Calculated properties

Task: estimate the HSE06//r2SCAN+rVV10 result for the reaction HF(g) → HF(surface, split or whole) on anatase TiO2(001) fluorinated with 4.7 terminal F nm⁻², plus 6.2 HF nm⁻² adsorbed (periodic surface cell, 1.28 nm² in area) (remark: not checked against measurements; a rebuilt layer, which a real surface needn't reach).
Answer: mean reaction energy (from zero up to this coverage) -0.95 eV and mean reaction energy (from 4.7 per nm² up to this coverage) -0.80 eV

Q: What does HSE06//r2SCAN+rVV10 give for the reaction H2O(g) → O(surface) + H2(g) on initially clean GaAs(110) after adsorption of 26.6 O atoms per nm² (periodic surface cell, 1.35 nm² in area) (remark: r2SCAN+rVV10 missed its lab check on metals; a rebuilt layer, which a real surface needn't reach)?
A: The mean reaction energy (from zero up to this coverage) is 0.38 eV.

Task: estimate the rev-vdW-DF2//r2SCAN+rVV10 result for the reaction H(surface) + HI(g) → I(surface) + H2(g) on 4H-SiC(000-1), with one H on each top C atom, after replacing 1.0 H per nm² by I (0.98 nm² cell) (remark: r2SCAN+rVV10 missed its lab check on metals; on the hexagonally stacked one of this polytype's two terraces).
Answer: mean reaction energy (from zero up to this coverage) 0.19 eV

Task: estimate the rev-vdW-DF2//r2SCAN+rVV10 result for the reaction 1/2 Cl2(g) → Cl(surface) on Cl-covered Rh(111) at a coverage of 5.4 Cl atoms/nm², starting from the clean surface (periodic surface cell, 0.75 nm² in area) (remark: r2SCAN+rVV10 missed its lab check; r2SCAN+rVV10's magnetism here may be an artefact).
Answer: mean reaction energy (from zero up to this coverage) -2.10 eV and mean reaction energy (from 4.0 per nm² up to this coverage) -1.98 eV

Q: What does r2SCAN+rVV10 give for the reaction 1/2 F2(g) → F(surface) on F-covered Au(100) at a coverage of 5.9 F atoms/nm², starting from the clean surface (periodic surface cell, 1.34 nm² in area) (remark: this method missed its lab check)?
A: The mean reaction energy (from zero up to this coverage) is -2.12 eV and the mean reaction energy (from 3.0 per nm² up to this coverage) is -1.98 eV.

Q: What does RPBE//r2SCAN+rVV10 give for the reaction H(g) → H(surface) on initially bare Ru(10-10), after adsorbing 8.7 H per nm² (0.92 nm² cell) (remark: r2SCAN+rVV10 missed its lab check; its electronic state is in doubt; r2SCAN+rVV10's magnetism here may be an artefact)?
A: The mean reaction energy (from zero up to this coverage) is -2.73 eV.

Task: estimate the r2SCAN+rVV10 result for the reaction H(surface) + 1/2 Br2(g) → Br(surface) + 1/2 H2(g) on H-passivated Ge(111) (one H per top Ge atom) in which 4.8 H/nm² have been swapped for Br (periodic surface cell, 1.25 nm² in area) (remark: this method missed its lab check on metals).
Answer: mean reaction energy (from zero up to this coverage) -1.38 eV

Q: What does r2SCAN+rVV10 give for the reaction HF(g) → F(surface) + 1/2 H2(g) on initially clean GaN(10-10) after adsorption of 2.0 F atoms per nm² (periodic surface cell, 0.99 nm² in area) (remark: not checked against measurements)?
A: The mean reaction energy (from zero up to this coverage) is -0.39 eV.

Task: estimate the RPBE//r2SCAN+rVV10 result for the reaction N(surface) + H2O(g) + 1/2 H2(g) → O(surface) + NH3(g) on initially bare ZrN(100), after replacing 1.2 N per nm² by O (0.84 nm² cell) (remark: not checked against measurements).
Answer: mean reaction energy (from zero up to this coverage) -0.32 eV

Q: What does RPBE//r2SCAN+rVV10 give for the reaction N(surface) + 3 HF(g) → 3 F(surface) + NH3(g) on initially bare NbN(100), after replacing 1.3 N per nm² by 3 F each (0.78 nm² cell) (remark: not checked against measurements)?
A: The mean reaction energy (from zero up to this coverage) is -3.52 eV.

Task: estimate the RPBE//r2SCAN+rVV10 result for the reaction NH2(surface) + 1/2 Br2(g) → Br(surface) + 1/2 N2(g) + H2(g) on AlN(10-10), with one NH2 on each top Al and one H on each top N, after replacing 6.5 NH2 per nm² by Br (0.93 nm² cell) (remark: not checked against measurements).
Answer: mean reaction energy (from zero up to this coverage) -0.19 eV

Task: estimate the RPBE//r2SCAN+rVV10 result for the reaction HF(g) → HF(surface, split or whole) on HF-dosed β-Si3N4(0001) with 6.0 nm⁻² NH2 and 6.0 nm⁻² NH, at HF coverage 1.3 nm⁻² (periodic surface cell, 1.50 nm² in area) (remark: not checked against measurements).
Answer: mean reaction energy (from zero up to this coverage) -1.23 eV and mean reaction energy (from 0.7 per nm² up to this coverage) -1.33 eV

Q: What does rev-vdW-DF2//r2SCAN+rVV10 give for the reaction 1/2 Br2(g) → Br(surface) on initially bare Si(111), with adatoms and rest atoms (2×2), after adsorbing 3.9 Br per nm² (1.53 nm² cell) (remark: r2SCAN+rVV10 missed its lab check on metals)?
A: The mean reaction energy (from zero up to this coverage) is -2.21 eV and the mean reaction energy (from 2.6 per nm² up to this coverage) is -2.21 eV.

Q: What does rev-vdW-DF2//r2SCAN+rVV10 give for the reaction OH(surface) + HCl(g) → Cl(surface) + H2O(g) on rearranged form of hydroxylated tetragonal SrTiO3(001), SrO-ended, with OH that bridge two Sr and lattice OH, after replacing 6.6 OH per nm² by Cl (1.21 nm² cell) (remark: not checked against measurements; a rebuilt layer, which a real surface needn't reach)?
A: The mean reaction energy (from zero up to this coverage) is -0.66 eV and the mean reaction energy (from 5.0 per nm² up to this coverage) is -0.44 eV.

Task: estimate the r2SCAN+rVV10 result for the reaction 1/2 N2(g) → N(surface) on N-covered Al(100) at a coverage of 0.8 N atoms/nm², starting from the clean surface (periodic surface cell, 1.27 nm² in area) (remark: this method missed its lab check; a rebuilt layer, which a real surface needn't reach).
Answer: mean reaction energy (from zero up to this coverage) -1.20 eV

Task: estimate the r2SCAN+rVV10 result for the reaction O(surface) + 2 HF(g) → 2 F(surface) + H2O(g) on rutile GeO2 with 3.7 substitutions per nm² (2 F for one O) on its originally clean (110) facet (periodic surface cell, 1.07 nm² in area) (remark: not checked against measurements; sensitive to the slab's thickness).
Answer: mean reaction energy (from zero up to this coverage) -1.46 eV and mean reaction energy (from 2.8 per nm² up to this coverage) -1.05 eV